HSE06-D3(BJ)//r²SCAN+rVV10 with a CCSD(T) cluster correction run on Si(110), with one H on each top Si atom, etch step (*Si)(*SiH)2SiH + H2O(g) → (*SiH)2SiH(OH) + *SiH (H2O breaking the Si-Si back bond), 1.25 nm² cell (remark: not checked against measurements) finished: reactant adsorption energy (negative if bound) = -0.12 eV, relative energy of the product (separated reactants = 0) = -0.13 eV